Calculated properties

[LAK ΔSCF on r2SCAN geometries] underdense amorphous InGaZnO4 of density 4.75 g/cm³, O atom (neighbours Ga at 1.88 Å (which has 4 O), In at 2.07 Å (5 O), In at 2.12 Å (5 O); 2.76 Å from the defect) at an O vacancy holding one H (charge +1; as H on metal; the missing O was bonded to 2 Ga and 1 Zn; nearest metals Zn at 2.0 Å, Ga at 2.5 Å, Ga at 3.3 Å, In at 3.6 Å and In at 3.7 Å) (remark: not checked against measurements; a learned potential made the glass; includes a lasting rearrangement of the glass; without the cell's charged background, about 0.2 eV higher per unit of positive charge): core-level O 1s binding-energy shift (relative to its element's mean in the defect-free film) = 0.12 eV